With DFT-r2SCAN, we obtain for a near-interface V_O–F complex for SiO₂ on strain-relaxed Si₀.₂₅Ge₀.₇₅(001) (z = 0.0 Å into amorphous SiO₂, with z = 0 at interface 1) (remark: one site in one model; shallow levels aren't counted; its depth differs with its charge) an equilibrium charge state with E_F = E_VBM of Si₀.₂₅Ge₀.₇₅ of 1 e and a favored charge state under n-type-limit conditions, E_F = E_C of Si₀.₂₅Ge₀.₇₅ of -1 e.